Calculated properties

[GGA-PBE] orthorhombic GaAlPBi (#25): softest optical mode frequency at q = 0 (negative if unstable) = 59.91 cm⁻¹